DFT results

## CaCu2Sn2 (space group C2/m)
optPBE-vdW results
remark: doubtful: it includes the strain energy of another functional's geometry
E_form: -0.31 eV atom⁻¹

## Ba2SrMgSe2S2 (space group Pm), superlattice period 3 + 3
GGA-PBEsol results
E_form: -1.82 eV atom⁻¹

## LaAlTeSe (space group P1), superlattice period 2 + 2
GGA-PBEsol results
isotropic shear modulus μ (Hill approximation): 36.94 GPa
Hill-averaged Young's modulus: 91.76 GPa
isotropic Poisson ratio (VRH): 0.242
speed of sound (longitudinal, polycrystalline): 4.275 km/s
isotropic aggregate VS: 2.494 km/s
θD^el: 277.9 K

## CoPt2 (space group I4/mmm)
r²SCAN results
mean atomic volume: 14.0 Å3/atom

## MgHfZr (space group P2_1/m), superlattice period 2 + 2
GGA-PBEsol results
E_form: 0.04 eV atom⁻¹

## Mg4CoCu3 (space group P4/mmm)
r2SCAN-L results
electronic DOS in a window of about ±0.4 eV centered on the Fermi energy: 0.362 states/eV per atom
degree of spin polarisation around EF: -7.74 %
maximum site-projected spin moment: 1.314 μB

## MgAt2 (space group I-42d)
r2SCAN+SOC results
mean atomic volume: 46.1 Å3/atom

## NbSeSH (space group R3m), superlattice period 1 + 1
PBEsol+DMFT results
maximum long-time d-shell magnetic moment in the paramagnetic phase: 0.076 μB
max. d-shell μ_inst: 1.653 μB

## silicon(IV) sulfide (SiS2), two-dimensional crystal, two monolayers in the same orientation, sulfur above sulfur
rVV10 results
interlayer binding energy Eb of the two sheets: 0.241 J/m^2

## Ti6TlInN2 (space group P4/mmm), superlattice period 1 + 1
vdW-DF results
calculated bandgap energy: 0.00 eV

## scandium monoselenide (ScSe) (space group P6_3/mmc)
MS-PBEl results
remark: doubtful: it includes the strain energy of another functional's geometry
E_form: -1.62 eV atom⁻¹

## YCu3P2 (space group P-3m1)
SCAN+rVV10 results
E_form: -0.66 eV atom⁻¹

## MoWB (space group P4/mbm), 1 + 1 superlattice
r²SCAN results
mean atomic volume: 12.2 Å3/atom

## Zn2SnPbPBi2Sb (space group P1), superlattice period 1 + 1
GGA-PBEsol results
mean atomic volume: 30.6 Å3/atom

## FeCo4Pd3 (space group I4/mmm)
MACE-MPA-0 (machine-learned potential) results
isotropic shear modulus μ (Hill approximation): 82.01 GPa
Hill-averaged Young's modulus: 213.7 GPa
elastic modulus C11: 238.8 GPa
elastic modulus C12: 138.5 GPa
elastic modulus C13: 149.2 GPa
elastic modulus C33: 282.0 GPa

## HfTiV6 (space group P4mm), 1 + 1 superlattice
GGA-PBEsol results
E_form: 0.05 eV atom⁻¹